Calculated properties

crystal & space group & system & method & remark & result \\
\hline
the reaction H2* → 2 H* on Al-terminated Al3Ti(110) precovered with 21.4 H per nm² & - & 1.4 nm² cell & harmonic transition-state theory on r2SCAN+rVV10//rev-vdW-DF2 & the same calculation in rev-vdW-DF2 missed its lab check on clean surfaces' barriers; the barrier may be too high, as the path starts above the reactants' lowest state; the layer rearranges into a higher form than its reference, and a lower one may exist; DFT didn't follow the whole path & log₁₀ of the forward rate constant k$_{f}$ (s⁻¹) at 200 °C -4.1; log₁₀ of the forward rate constant k$_{f}$ (s⁻¹) at 300 °C -1.6; log₁₀ of the forward rate constant k$_{f}$ (s⁻¹) at 400 °C 0.2; log10 of the reactive sticking coefficient at 300 °C, neglecting site blocking by the layer -14.0 \\
(0001) face of beta-Si$_{3}$N$_{4}$ carrying 6.0 NH$_{2}$ and 6.0 NH groups per square nanometer & - & etch step (*N)2(*NH)Ti(NH2) + HF(g) → (*N)2(*NH)TiF + NH3(g) (HF replacing NH2; Ti in place of the reacting Si atom), 1.50 nm² slab model & r2SCAN+rVV10 & the saddle covers only a later part of the step; so low a frequency is only rough & TS imag. freq. (lower limit) 55 1/cm \\
zincblende GaAs & - & Mg-for-Ga substitution next to H at an interstitial site, charge 0, atom: As with 1 H at 1.52 Å and 3 Ga at 2.46 to 2.49 Å, 1.5 Å from the defect & HSE06 ΔSCF on r2SCAN geometries & such values missed their lab check; one k-point can split like atoms by about 0.3 eV & As 3d core-level shift relative to the perfect crystal 0.69 eV \\
O-transfer channel of the gas-phase Pt(CH$_{2}$CHCH$_{2}$)$_{2}$ + N$_{2}$O reaction leading to PtO(CH$_{2}$CHCH$_{2}$)$_{2}$ + N$_{2}$ & - & - & transition-state theory with Eckart tunneling on CCSD(T)//ωB97X-D3(BJ) & the same calculation in ωB97M-V missed its lab check on rates; a far lower saddle may exist; its basis overbinds saddles with such heavy atoms, so the barrier is probably too low & log10 of the high-pressure-limit rate constant (cm³ molecule⁻¹ s⁻¹) at 100 °C -38.0; log10 of the high-pressure-limit rate constant (cm³ molecule⁻¹ s⁻¹) at 200 °C -32.5; log10 of the high-pressure-limit rate constant (cm³ molecule⁻¹ s⁻¹) at 300 °C -28.9; log10 of the high-pressure-limit rate constant (cm³ molecule⁻¹ s⁻¹) at 400 °C -26.4 \\
the gas-phase abstraction Nb(CH3O)5 + O → Nb(CH3O)4(HCHO) + OH & - & - & r2SCAN-D4//ωB97X-D3(BJ) & the same calculation in ωB97M-V missed its lab check on activation energies; the saddle lies below the separated products & 298 K activation enthalpy for the triplet channel measured from the separated-reactant asymptote -83.4 kJ/mol \\
interfacial N dangling bond backed by three Ga, with H added, in Si$_{3}$N$_{4}$/GaN(1$\bar{1}$00) & - & located in GaN, interface 1 at a distance of 0.8 Å & DFT-r2SCAN & one site in one model; the carrier is trapped on other atoms nearby; a lower structure may be missing; not checked against measurements & E$_{b}$,H (positive if bound) w.r.t. interstitial H 5.3 Å into GaN at E$_{F}$ = E$_{V}$(GaN) 2.18 eV; binding energy (bound if positive) versus interstitial H at a depth of 5.3 Å in GaN, Fermi energy at mid-gap of GaN 3.37 eV \\
an O vacancy in amorphous In-Ga oxide (In:Ga = 3:1) & - & 180-atom sample no. 8 & r2SCAN + transition-state theory & a learned potential made the glass; not checked against measurements; corrected for the glass's own relaxation & log10 of the defect diffusion coefficient in cm²/s for charge state +2 at 100 °C -17.6; log10 of the defect diffusion coefficient in cm²/s for charge state +2 at 200 °C -14.0; log10 of the defect diffusion coefficient in cm²/s for charge state +2 at 300 °C -11.6; log10 of the defect diffusion coefficient in cm²/s for charge state +2 at 400 °C -10.0 \\
bixbyite In2O3 & Ia-3 & As on O's site, net spin 0 μB at charge +3 and 1 μB at charge +2, in a metastable form at charge +3 & DFT-HSE06 & it has rearranged away from the named sites; a lower electronic state was found; one charge is never the lowest (negative U); such values missed their lab check & relaxation energy in charge state +3, from the equilibrium geometry of charge state +2 2.25 eV \\